SevenNet-l3i5 (machine-learned potential) run on CoNi₂CuAl₄ (No. 47) finished: formation enthalpy = -0.6 eV atom⁻¹
PBEsol+D3(BJ) run on In2Ga3As3Sb2 (R3m) finished: atomic volume = 26 Å3/atom
DFT-HSE06 run on ScPdCdZn (No. 216) finished: calculated bandgap energy = 0.0 eV
rSCAN run on SnGe2Si (Pmm2) finished: calculated bandgap energy = 0.0 eV
DFT-r2SCAN run on ZrNi₂Si₂ (No. 139), +1.5% [001] uniaxial strain finished: ρ_ph(300 K) in the ab plane = 16.24 micro-ohm cm, phonon-limited resistivity along the c axis at 300 K = 8.710 micro-ohm cm, electron-phonon mass enhancement parameter λ = 0.289, mean free path l_e of conduction electrons at 300 K = 8.573 nm
GLLB-SC run on SnGe₃S₃Te (No. 6) finished: electron effective mass m* = 1.04 m_e
r2SCAN+D3(BJ) run on MgGa2Se2Te2 (C2) (remark: without LO-TO splitting) finished: maximum zone-center phonon frequency (no LO-TO splitting) = 277 1/cm
DFT-PBEsol run on rhombohedral LaFeO3 (R-3c) finished: net spin moment = 0.6 μ_B/atom; vs experiment: LaFeO3 (orthorhombic perovskite, Pnma): saturation moment per atom = 0.0088 μB (single crystal, in a saturating field, weak ferromagnetic moment of canted antiferromagnet)